Calculated properties

Within r2SCAN+rVV10, the reaction BuPO3H2 → O2P(OH)Bu* + H* (by O-H scission; BuPO3H2 = butylphosphonic acid) on non-crystalline Ta2O5 with 4.7 surface OH groups per square nanometer (slab cell with a surface area of 1.27 nm²) (remark: one patch of a glass that a learned potential made; the slab has a lower form) is found to have a lower bound on the imaginary frequency along the reaction coordinate at the transition state of 101 cm^-1. the gas-phase ligand exchange WF6 + Zn(C2H5)2 → W(C2H5)F5 + Zn(C2H5)F was studied in transition-state theory with Eckart tunneling on r2SCAN-D4//ωB97X-D3(BJ) (remark: not checked against measurements), where its log10 rate constant (cm3 molecule-1 s-1, 100 °C, high-P limit) equals -22.0, its log10 rate constant (cm3 molecule-1 s-1, 200 °C, high-P limit) equals -20.5, its log10 rate constant (cm3 molecule-1 s-1, 300 °C, high-P limit) equals -19.5 and its log10 rate constant (cm3 molecule-1 s-1, 400 °C, high-P limit) equals -18.8. Within r2SCAN+rVV10//rev-vdW-DF2, Ir(CH3C(O)CC(CH3)O)(acac)2 adsorbed on Ir(111) precovered with 23.6 B per nm² (1.61 nm² cell, acac: acetylacetonate) (remark: the same calculation in rev-vdW-DF2 missed its lab check on clean surfaces; the surface itself rearranges; the layer rearranges into a higher form than its reference, and a lower one may exist; the search may have missed a lower arrangement of the layer) is found to have a formation energy referenced to solid Ir and gas-phase CH4, H2O and H2 of 15.06 eV and a ΔE_ads relative to the clean surface (positive = weaker adsorption) of -0.68 eV. Within harmonic transition-state theory on r2SCAN+rVV10//rev-vdW-DF2, the reaction cyclo[CCHCH(O)CHCH]* → cyclo[CCCH(O)CHCH]* + H* on Ru(10-11) (remark: the same calculation in rev-vdW-DF2 missed its lab check on barriers) is found to have a decadic logarithm of the forward rate coefficient in s⁻¹ at 200 °C of 4.9, a decadic logarithm of the forward rate coefficient in s⁻¹ at 300 °C of 6.4, a decadic logarithm of the forward rate coefficient in s⁻¹ at 400 °C of 7.4 and a log10 of the backward rate constant in site⁻¹ s⁻¹ at 300 °C and unit coverages of 7.2. the gas-phase reaction SnH3(NHtBu) → SnH3(NH2) + Me2C=CH2 was studied in transition-state theory on PBE0-D3(BJ) (remark: not checked against measurements), where its log10 of the HPL rate constant k∞ in s⁻¹ at 200 °C equals -15.5, its log10 of the HPL rate constant k∞ in s⁻¹ at 300 °C equals -10.4 and its log10 of the HPL rate constant k∞ in s⁻¹ at 400 °C equals -6.9. Within HSE06-D3(BJ)//r2SCAN+rVV10, the etch step (*Si)2(*SiH)SiF + HF(g) + H2O(g) → (*Si)2SiF2 + *SiH2 + H2O(g) (HF breaking the Si-Si dimer bond, with H2O as the proton's relay; doped with P; P in place of a subsurface Si, two bonds from the site) on dimerized Si(100)-(2×1) with one terminal Si-H bond per dimer atom (1.18 nm² slab model) (remark: not checked against measurements; a state is metallic, and so sensitive to the k-mesh; its electronic state is in doubt) is found to have a coadsorption energy E_coads of both reactant molecules (negative = bound) of -0.75 eV. the gas-phase dissociative ionization e⁻ + TeCl(OEt) → Te(OEt) + Cl⁺ + 2 e⁻ was studied in PBE0-D3(BJ)//ωB97X-D3(BJ) (remark: not checked against measurements), where its thermochemical reaction threshold ΔE(0 K) equals 15.74 eV. Within r2SCAN-D4/SMD//B3LYP-D4, the aqueous cleavage of the W-O bond of WO2(OH)-OWO2OH (a cluster model of WO3) by H3PO4 (3 further explicit waters, etchant at 1 mol/L, a path on which the metal first binds the new group) (remark: this method missed its lab check; rough, as its top isn't a saddle; the metal has fewer neighbors than in many solids, so may react far more easily than its film; the metal may hold too few waters; ωB97M-V's barriers on metals are below measured ones; forms with a further bridge, which can be much lower, were left out) is found to have an effective activation Gibbs energy at 25 °C (maximum rise above the lowest preceding minimum, reactants included) of 34.4 kJ mol⁻¹ and a log10 of the reaction rate per bond in 1/s from the Eyring equation at 25 °C with 1 M etchant of 6.8. gaseous Ni(tmeda)Cl2 (tmeda: tetramethylethylenediamine) was studied in ωB97M-V//PBE0-D3(BJ), where its ground-state spin multiplicity equals 3. Within r2SCAN+rVV10, a free-standing (001) film of 2 cation layers cut from tetragonal (P42/nmc) ZrO2 (indexed on a 3.6 × 3.6 × 5.2 Å cell, with 2 × (O replaced by 2 F) on each face per 26 Å² cell) (remark: not checked against measurements) is found to have a parent bulk phase energy with the monoclinic (P21/c) bulk set to zero of 60.9 meV per cation. An O atom (bonded to 1 Ga and 3 Zn; 3.21 Å from the defect) at an O vacancy (charge 0; the missing O was bonded to 1 In, 1 Ga and 2 Zn; nearest metals In at 1.5 Å, Ga at 1.8 Å, Zn at 2.2 Å, Zn at 2.7 Å and Ga at 3.5 Å) in amorphous InGaZnO4 quenched at 3 K/ps was studied in HSE06 on r2SCAN geometries (remark: such values missed their lab check; a learned potential made the glass; includes a lasting rearrangement of the glass), where its NQCC C_Q for ¹⁷O equals -2.85 MHz. Within LDA, wurtzite Al0.75Sc0.25N with 8.33% B on the cation sublattice ((0001) layer biaxially strained by -2%, one Al32Sc12B4N48 quasirandom cell, no configurational averaging) (remark: not checked against measurements) is found to have a longitudinal acoustic velocity along c (open circuit) of 9.47 km s⁻¹. The reaction HCl(g) → Cl(surface) + 1/2 H2(g) on initially bare Cu(110), after adsorbing 8.4 Cl per nm² (0.72 nm² cell) was studied in RPBE//r2SCAN+rVV10 (remark: r2SCAN+rVV10 missed its lab check), where its mean reaction energy between zero coverage and this coverage equals -0.57 eV. O interstitial in amorphous In-Zn-O (In:Zn = 1:2) was studied in HSE06 (relaxed in HSE06) (remark: a learned potential made the glass; not checked against measurements, and a related check on crystals missed), where its standard deviation over sites of the effective correlation energy U equals 0.44 eV. gaseous [TaEt5]2 was studied in PBE0-D3(BJ), where its dipole moment equals 0.06 D, its energy of the highest-lying occupied molecular orbital equals -6.35 eV, its calculated HOMO-LUMO energy gap equals 5.19 eV, its vibrational zero-point energy equals 1685.3 kJ mol⁻¹, its S°_298 equals 993 J/(mol K) and its wavenumber of the strongest IR-active mode in the harmonic approximation equals 3030 cm^-1. Within r2SCAN, a single Ca atom inserted into an amorphous SiCN:H network with 39 at.% H (in charge state +2, EF = (E_VBM + E_CBM)/2, averaged over the most favourable site per cell) (remark: not checked against measurements; the glass is a bond-switching model; the glass settled further in some cells) is found to have an E_sol (ref. bulk Ca) of 0.20 eV and a solution energy relative to an isolated Ca atom of -1.91 eV. A Cl atom (bonded to W) of intact adsorbed WOCl4 on bare RuAl(110) surface (surface coverage 1.00 nm⁻²) was studied in r2SCAN ΔSCF on r2SCAN+rVV10 geometries (remark: not checked against measurements; at best metastable, as a reacted form is lower; a charge-transfer final state, so the main line may lie higher), where its Cl 2p3/2 CLS vs. W-bonded Cl in gas-phase WOCl4 (WF of the adsorbate-free surface added) equals -3.39 eV and its final-state component ΔE_final of the Cl 2p3/2 shift from Cl bonded to W in WOCl4 gas, after addition of the work function of the surface without adsorbate equals -2.03 eV. Within r2SCAN+rVV10 on rescaled r2SCAN geometries, Mo3Al [Pm-3n] is found to have an E_form of -0.25 eV atom⁻¹. Aniline adsorbed on bare RuO2(110) surface (slab cell with a surface area of 1.18 nm²) was studied in optB88-vdW//r2SCAN+rVV10 (remark: not checked against measurements; its electronic state is in doubt; r2SCAN+rVV10's magnetism here may be an artefact), where its adsorption energy of the intact molecule, negative when bound equals -2.47 eV. Within r2SCAN+rVV10, wurtzite Al0.67Sc0.33N with 8.33% B on the cation sublattice ((0001) layer biaxially strained by -2%, one Al28Sc16B4N48 quasirandom cell, no configurational averaging) (remark: not checked against measurements) is found to have a unit-cell dimension a of 3.180 Å and a c lattice parameter of 5.040 Å. SiH2Cl2 on a suspended single layer of WSe2 (adsorbed without dissociation, 0.66/nm²) was studied in r2SCAN+rVV10, where its net charge of the adsorbed species by Bader partitioning equals -0.01 e and its adsorption-induced change in vacuum level, ΔE_vac equals -0.10 eV. Within DD-r2SCAN, interstitial B in monoclinic hafnia [P2_1/c, no. 14] (net spin moment: 1 μB for charge 0, 0 μB for charge -1) (remark: one charge is never the lowest (negative U); one vibration describes it poorly; such values missed their lab check) is found to have a SHR in charge state 0, from the geometry of charge state -1 of 28, an effective harmonic phonon energy of the q = 0 potential energy curve in the 0/-1 configuration coordinate diagram of 53 meV, a SHR in charge state -1, from the geometry of charge state 0 of 36 and an effective harmonic phonon energy of the q = -1 potential energy curve in the 0/-1 configuration coordinate diagram of 30 meV. The etch step XeF2(g) → 2 F (each on 1 Ge) + Xe (near the surface, with no covalent bond to it) (XeF2 breaking its Xe-F bond) on bare Ge(100), with buckled dimers (p(2×2)) (1.28 nm² cell) was studied in HSE06-D3(BJ)//r2SCAN+rVV10 (remark: its k-points omit Γ, so the gap may be too wide), where its calculated band gap of the thin slab before the reaction step, including surface states equals 0.75 eV, its energy of the highest occupied state of the initial slab, referenced to vacuum equals -5.09 eV, its position of the slab's lowest empty level prior to reaction, with the vacuum level set to zero equals -4.34 eV and its calculated band gap of the thin slab with adsorbed products, including surface states equals 0.78 eV. The reaction N-H* + SiH2(NEt2)2 → N-SiH2(NEt2)* + HNEt2 (SiH2(NEt2)2 = bis(diethylamino)silane) on a-Si3N4 with 4.3 NH2/nm² and 4.3 NH/nm² (slab cell with a surface area of 2.33 nm²) was studied in r2SCAN+rVV10 (remark: this method missed its lab check on barriers; its edge-sharing tetrahedra may be unusually reactive; one patch of a glass that a learned potential made; the slab has a lower form), where its Ea from the adsorbed state equals 1.36 eV and its transition-state energy referenced to the reactants at infinite separation equals 0.45 eV. Within r2SCAN ΔSCF on r2SCAN+rVV10 geometries, an O atom (bonded to C and Hf; one of 4 alike) of gaseous tetrakis(tert-butoxo)hafnium (Hf(OtBu)4) (molecule in isolation) (remark: its lab check passed, but lacked some of these elements) is found to have an O 1s XPS binding energy on the vacuum scale with single-line experimental calibration of 536.22 eV, an EB(O 1s) − EB(O 1s of O bonded to 2 H in gas-phase H2O) of -3.68 eV, an initial-state O 1s chemical shift referenced to O bonded to 2 H atoms in the free H2O molecule of -0.95 eV and a final-state contribution to the O 1s core-level shift relative to O bonded to 2 H in gas-phase H2O of -2.73 eV. CCHC adsorbed on N-precovered Rh(111) with 4.0 N atoms per nm² (lateral cell area: 1.01 nm²) was studied in rev-vdW-DF2, where its smallest bond length between C of the adsorbate and Rh of the surface equals 1.94 Å, its longest C-C bond length in the adsorbate equals 1.45 Å and its internal C-H bond length of the adsorbate equals 1.09 Å. Within a collision-limit estimate on PBE0-D3(BJ), the gas-phase reaction SiCl(OiPr)3 → SiCl(OiPr)2 + OiPr (remark: not checked against measurements) is found to have an upper-bound log10 k(p→∞) at 200 °C, with k in s⁻¹ of -33.2, an upper-bound log10 k(p→∞) at 300 °C, with k in s⁻¹ of -23.7 and an upper-bound log10 k(p→∞) at 400 °C, with k in s⁻¹ of -17.1. An O atom (bonded to 2 Ga and 1 Zn; 3.28 Å from the defect) at an O vacancy (charge +2; the missing O was bonded to 2 In and 2 Zn; nearest metals In at 2.0 Å, In at 2.2 Å, Zn at 2.7 Å, Zn at 3.2 Å and Zn at 3.7 Å) in amorphous In-Ga-Zn-O (In:Ga:Zn = 1:3:2) was studied in r2SCAN (remark: such values missed their lab check; a learned potential made the glass), where its NQCC C_Q for ¹⁷O equals 5.94 MHz and its η (EFG) equals 0.37. Within transition-state theory on ωB97M(2)//PBE0-D3(BJ), the gas-phase reaction Ir(EtCp)(CO)2 + NH3 → Ir(NH2)(CO)2 + EtCpH (remark: not checked against measurements; the saddle lies below the separated products; the barrier from the reactants' complex may be much higher) is found to have a log10 of the pseudo-first-order rate coefficient (s⁻¹) at 200 °C under 100 Pa of the co-reactant of -12.5, a log10 of the pseudo-first-order rate coefficient (s⁻¹) at 300 °C under 100 Pa of the co-reactant of -10.0 and a log10 of the pseudo-first-order rate coefficient (s⁻¹) at 400 °C under 100 Pa of the co-reactant of -8.2. P42/nmc HfO2 containing 12.5 cation% Al, 6.25 cation% Ge and compensating vacancies on 3.12% of O sites (no applied stress, one SQS realization with cell contents Hf26Al4Ge2O62) was studied in r2SCAN (remark: not checked against measurements; the tetragonal cell is distorted, and is tetragonal only on average), where its smallest pseudocubic lattice constant equals 5.013 Å, its intermediate edge length of the pseudocubic cell equals 5.030 Å and its longest pseudocubic lattice constant equals 5.165 Å. Within optB88-vdW//rev-vdW-DF2, CH3C(C)OH* dissociation to CH3C(C)O* + H* over the Ru/Si-terminated CsCl-type RuSi(110) slab (remark: the same calculation in rev-vdW-DF2 missed its lab check) is found to have an activation energy from the adsorbed reactant of 0.59 eV. Within r2SCAN+rVV10//rev-vdW-DF2, the reaction Mo(C6H6)(NH3)* → Mo(NH3)* + C6H6* on Mo/N-terminated β-Mo2N(001) (remark: the same calculation in rev-vdW-DF2 missed its lab check; close to its periodic image, so may depend on the cell's size) is found to have an activation energy from the adsorbed reactant of 0.89 eV.